Within DFT (PBE), an α-PbO2-type tin dioxide(100) slab (Pbcn, orthorhombic) (9.5 Å thick film) (remark: doubtful: it includes the strain energy of another functional's geometry) is found to have a specific surface energy of 1.72 J/m^2.
a tetragonal Ga2AlBi3(100) slab (I-4m2, tetragonal) (6.7 Å thick film) was studied in DFT (PBE) (remark: doubtful: it includes the strain energy of another functional's geometry), where its specific surface energy equals 0.35 J/m^2.
Within SevenNet-l3i5 (machine-learned potential), a (001)-oriented surface of wilkmanite (trinickel tetraselenide) (10.5 Å thick film) is found to have a specific surface energy of 0.66 J/m^2.
Within DFT (PBE), a monoclinic hafnium oxide(001) slab (5.3 Å thick film) (remark: doubtful: a label or description may not fit the structure that was computed) is found to have a specific surface energy of 1.16 J/m^2.